Simulation summary

With r²SCAN, we obtain for wurtzite ZnO (P63mc) (+2% biaxial strain in the (0001) plane) a mean electron effective mass of 0.19 electron masses. Experiment gives unstrained ZnO (wurtzite, P63mc) an electron mass of 0.27 m_e.

Calculations on zinc-blende ZnS (F-43m) (at 5 GPa) with rSCAN yield a mean electron effective mass of 0.21 electron masses. Experimentally, ZnS (cubic, F-43m) at ambient pressure has an electron mass of 0.34 m_e.

With MS2, we obtain for NaTlO2 (R-3m) (under 3 GPa pressure) a mean electron effective mass of 0.24 electron masses.

Calculations on zinc blende AlP (F-43m) (+1.6% axial strain in the [001] direction) with DFT-LDA yield a mean electron effective mass of 0.32 electron masses.

Calculations on MgZnO2 (P4/mmm) (biaxially strained by -1.2% in the (001) plane) with GGA-PBEsol yield a mean electron effective mass of 0.24 electron masses.

With GFN1-xTB (tight binding), we obtain for GeSi3 (P3m1) (-1% axial strain in the [0001] direction) a mean electron effective mass of 0.30 electron masses.

Calculations on c-BAs (+3% (001) biaxial strain, out-of-plane dimension fixed) with GFN1-xTB (tight binding) yield a mean electron effective mass of 0.39 electron masses.

Calculations on Al4AsP3 (P-4m2) with GGA-PBEsol yield a mean electron effective mass of 0.30 electron masses.